First-principles data

[GGA-PBEsol] N at the Σ5 (210)[001] symmetric tilt grain boundary in bcc W, 1.11 solute atoms per nm² (remark: the same calculation in r2SCAN missed its lab check): solute segregation energy from its most stable site in bulk W to the most favourable segregation site (negative for exothermic segregation) = -2.84 eV
[GGA-PBEsol] N diffusion along the coincidence interface of W(001) with TiN(001), matched at 8:9 surface cells, rotated by 45°, TiN strained by -0.2% and -0.2% (remark: the same calculation in r2SCAN missed its lab check; an idealized interface; metastable, as the host can rebuild around the defect): ΔE_seg (reference: most stable solute site in bulk W, negative = segregation favored) = -3.26 eV